Compound; Space group; System; Theory; Remark; Enthalpy with the P41212 phase taken as zero [meV/atom]
stishovite (SiO2); P4_2/mnm; at 4 GPa; DFT (PBEsol); doubtful; -65.29